First-principles data

At the DFT-r2SCAN level, KNb₂Fe₄P₄ [I4/mmm] shows a shear modulus of 53 GPa and a Young's modulus of 134 GPa.